r²SCAN+rVV10 predicts that Fr2NbCl6 [Fm-3m] has a net spin moment of 0.11 Bohr magnetons per atom.
r²SCAN+U predicts that tetragonal Ba2HoO6U [I4/m] has a U spin moment magnitude (with SOC, without 4f moments) of 0.89 μB.